Simulation summary

## GaPSeS3 (P1), S on Se's site, in the growth that favours it most
r2SCAN with HSE06 band edges results
defect formation energy at mid-gap: -0.01 eV

## tetragonal AgIn₂SbTe₂(112) surface (I4̄m2), InTe-terminated, with AgSb beneath
r2SCAN+rVV10 results
displacement of surface indium atoms away from the middle of the slab: -1.23 Å
displacement of surface tellurium atoms away from the middle of the slab: -0.33 Å

## cubic Zn₄P₆ON₁₂ (I4̄3m), C_{N} defect, atomic chemical potentials pinned by the products of host decomposition
r2SCAN with HSE06 band edges results
charge-state +1 formation energy (EF at the VB maximum): 1.85 eV
charge-state 0 formation energy (EF at the VB maximum): 2.41 eV
charge-state -1 formation energy (EF at the VB maximum): 4.88 eV

## Y3CuO6 (P-1), (110) surface, ending in O over O and Y
DFT-r2SCAN results
occupied surface-state energy relative to the VBM: 0.21 eV
mean in-plane tensile surface stress: 2.8 N/m